{"formula": "WMo2", "case": "(010) film, about 9 Å thick ({110} on the underlying cubic axes), with Ta for the outermost Mo", "xc": "PBEsol", "work function [eV]": 4.85}
{"formula": "CoAl6", "case": "(001) film, about 13 Å thick, with Ga for the outermost Al", "xc": "optB86b-vdW", "work function [eV]": 4.30}